First-principles data

crystal	space group	method	result
Na2ZrGe2O7	P-1	HSE	net spin moment 0.00 μB per atom
Cs6Fe2Ge5As7	P3m1	the learned potential PET-OMATPES, at its own relaxed structure and not DFT's	mean atomic volume of the MLFF-optimized structure 29.33 Å³/atom; formation energy ΔEf with structures relaxed and evaluated by a machine-learned interatomic potential -0.321 eV atom⁻¹; ΔE_MLIP vs. competing phases (all phases MLIP-relaxed) 128 meV atom⁻¹